Simulation summary

Task: estimate the MACE-MPA-0 (machine-learned potential) result for CSi3 (space group R3m) (-1.2% biaxial strain in the (0001) plane).
Answer: average volume per atom 14 Å³/atom